lithium silver mercury bromide LiAgHgBr4 (I-4, no. 82) by PBEsol -> low-frequency dielectric constant 8.4
Zn3GaAlN4 (Cc) by r2SCAN+D3(BJ) -> low-frequency dielectric constant 7.6
scandium gallium aluminum nitride Sc2GaAl2N5 (R-3m, no. 166) by r2SCAN+D3(BJ) -> low-frequency dielectric constant 30.9
MgZnGeO4 (Imma) by PBEsol -> low-frequency dielectric constant 10.6